PBE run on Ba3Ru2SnO9 in Cmmm finished: net magnetic moment μ = 0.3 μ_B/atom
optB88-vdW run on Fe2Co3PtNi6 in Pm finished: net magnetic moment μ = 1.2 μ_B/atom